Calculated properties

DD-PBE0 on HSE06 geometries run on zinc-blende silicon carbide, V(C)–V(Si) pair, 3C polytype, charge +1, spin 3/2, about C3v symmetry, nucleus: Si with 4 C at 1.88 to 1.89 Å, 4.61 Å from the atom with the most spin, mean of 6 alike (remark: a state with opposed spins is lower; not HSE06's ground state; the isotropic part lacks core polarization) finished: isotropic part of the ²⁹Si hyperfine tensor = -2.14 MHz, axial spin-dipolar term b of the ²⁹Si A-tensor (A∥ = a_iso + 2b) = -0.46 MHz
r²SCAN+rVV10 run on single Mo adatom on clean MgO(100) finished: d_TS(ad–O), shortest, lowest-barrier hop = 2.97 Å, saddle-point height over the outermost atom of the clean surface, lowest-energy hopping path = 2.60 Å, Bader charge in the transition state (TS) of the easiest hop = -0.02 e, magnitude of the adatom's Hirshfeld magnetic moment (spin only) at the easiest hop's transition state = 5.51 μB
r²SCAN ΔSCF on r²SCAN+rVV10 geometries run on ruthenium (0001) bearing a complete H adlayer in the fcc positions, C atom (in CHF; bonded to H and F, and to 2 Ru of the surface) of reacted CF (turned into CHF (with H from the slab, on Ru)), areal coverage of 0.99 per square nanometer (remark: not checked against measurements; other products may be lower) finished: C 1s chemical shift from carbon bonded to 4 H in the free CH4 molecule, vacuum-referenced by adding the adsorbate-free surface's work function = -1.14 eV, C 1s BE shift due to initial-state effects, relative to C with bonds to 4 H in CH4 vapor, with the adsorbate-free surface's WF added = 3.59 eV, core-hole screening part of ΔE_B(C 1s) relative to C coordinated by 4 H in CH4(g), with the adsorbate-free work function Φ added = -4.73 eV
r²SCAN+rVV10 run on a free-standing (110) film of 8 cation layers cut from cubic (Fm-3m) HfO2, with 3 H2O taken up on each face per 36 Å² cell (remark: not checked against measurements; the film left that phase as it relaxed, and what it became depends on the search; some molecules are loosely bound and turn easily; sensitive to the arrangement of H) finished: average cation Bader charge in cation layer 1 (counted from the surface with the higher vacuum level) = 2.66 e, average cation Bader charge in cation layer 2 (counted from the surface with the higher vacuum level) = 2.66 e, average cation Bader charge in cation layer 3 (counted from the surface with the higher vacuum level) = 2.66 e, average cation Bader charge in cation layer 4 (counted from the surface with the higher vacuum level) = 2.66 e, average cation Bader charge in cation layer 5 (counted from the surface with the higher vacuum level) = 2.66 e, average cation Bader charge in cation layer 6 (counted from the surface with the higher vacuum level) = 2.66 e
PBE0-D3(BJ) run on gaseous CHF3 finished: r(C-H) between the central atom and the ligand = 1.091 Å, r(C-F) between the central atom and the ligand = 1.332 Å, intrinsic atomic orbital (IAO) charge of the central C atom = 0.73 e, QTAIM charge on the central C = 1.89 e
CCSD(T)//ωB97X-D3(BJ) run on the gas-phase dissociation SnHEt → SnEt + H (remark: not checked against measurements) finished: dissociation energy at 0 K = 2.61 eV
HISS run on interstitial H near the interface of nitrided SiO2 on the polar faces of 4H-SiC, 1.9 Å into the amorphous SiO2 from interface 1, the Si face, (0001), of 4H-SiC against nitrided SiO2, bonded to 1 N at charge +1, bonded to 1 Si at charge -1 (remark: one site in one model; shallow levels aren't counted) finished: lowest-formation-energy charge state with the Fermi level at the valence band edge of 4H-SiC = 1 e, thermodynamically stable charge state with the Fermi level at the 4H-SiC CBM = -1 e
r²SCAN+rVV10 run on a 3-atom Mo cluster on monolayer MoTe2, lowest form found, unreacted with the surface (remark: this method missed its lab check; the flat form isn't level) finished: energy per atom relative to the bulk metal = 3.60 eV, binding energy per atom relative to free atoms (positive = bound) = 2.39 eV
LDA run on R-stacked bilayer WSe2 sliding from the AbA BcB to the AbA CaC configuration, +4% in-plane biaxial strain, sites labeled bottom to top, uppercase for anions and lowercase for cations (remark: not checked against measurements) finished: 2D stiffness coefficient C11 of a single layer = 98.9 N/m, 2D stiffness coefficient C12 of a single layer = 18.9 N/m
r²SCAN+rVV10 run on PSG with a cation fraction P/(P + Si) of 1/9 (model Si32P4O74), one Ar atom, diffusion bottleneck of a single cell, in an Si8P2O10 ring, centered 2.11 Å from the closest atom of the guest-free glass, closest contact d(Ar–O) = 2.81 Å (remark: the glass is a bond-switching model) finished: hopping distance for the barrier crossing = 5.5 Å, net displacement of the most displaced host atom in the barrier-crossing event = 0.4 Å, E_m of that single hop from its higher-energy site (coarser settings) = 0.96 eV, activation energy for that single hop out of the deeper well (coarser computational settings) = 1.23 eV
r²SCAN+rVV10//rev-vdW-DF2 run on *CH3NHCH → *CH3NHC + *H over Ir(111) (remark: the same calculation in rev-vdW-DF2 missed its lab check) finished: energy barrier for the surface reaction from the adsorbed initial state = 0.70 eV
ωB97M-V//ωB97X-D3(BJ) run on the gas-phase dissociation SiH2(nPr)⁺ → SiH2⁺ + nPr (remark: not checked against measurements) finished: ΔE_diss(0 K) = 4.76 eV
HSE06 run on zinc-blende indium phosphide in F-43m, Fe(i) defect (remark: a lower state may be missing; this method missed its lab check on levels) finished: zero-phonon line for electron capture in charge state +2 = 0.78 eV, Franck-Condon shift d_FC for capture of an electron by a center of charge +2 = 0.18 eV, mean phonon energy of the q → q − 1 electron-capture transition with q = +2 = 27 meV, Huang–Rhys factor (lower bound) for electron capture in the +2 charge state = 6.7, configuration-coordinate crossing-point barrier for electron capture by the +2 charge state = 0.49 eV, PL peak position for radiative electron capture by the +2 charge state = 0.60 eV
transition-state theory on r²SCAN+rVV10 run on pristine Mo(110), reaction [C5H7O2]* + Mo(NtBu)2(NMe2)2 → NMe2* + [C5H7O2]Mo(NtBu)2(NMe2)* (Mo(NtBu)2(NMe2)2 = bis(tert-butylimido)bis(dimethylamido)molybdenum) at a full inhibitor layer of acetylacetone (enol) (bound by Hacac → C5H7O2* + ½ H2; 3.3 per nm²), supercell area 1.54 nm², p_gas = 10 Pa (remark: not checked against measurements; from a constrained structure, not a true saddle; with estimated vibrations) finished: E_a(from adsorbed state, 250 °C) in the Arrhenius rate law = 4.29 eV, log₁₀ of the Arrhenius prefactor for the surface reaction starting from the adsorbed state, in s⁻¹, at 250 °C = 9.5, log10(k/s⁻¹) from the adsorbed state at 250 °C = -31.8, log10 of the reaction probability at 250 °C = -45.0
RPBE on r²SCAN geometries run on molybdenum monocarbide (MoC) in P-6m2, vacancy-mediated migration of Co, Mo-site substitutional–vacancy pair, vacancy also on the Mo site (remark: not checked against measurements) finished: binding energy of the solute–vacancy pair (positive values mean binding) = 0.20 eV
r²SCAN+rVV10 run on a free-standing (100) film of 6 cation layers cut from monoclinic (P21/c) Hf0.5Zr0.5O2, Hf and Zr in alternate planes, with 2 HF taken up on each face per 27 Å² cell (remark: not checked against measurements) finished: interlayer relaxation between cation layers 1 and 2 relative to the bulk (numbered from the surface, averaged over both faces) = 0.3 %, interlayer relaxation between cation layers 2 and 3 relative to the bulk (numbered from the surface, averaged over both faces) = 0.0 %, interlayer relaxation between cation layers 3 and 4 relative to the bulk (numbered from the surface, averaged over both faces) = 0.0 %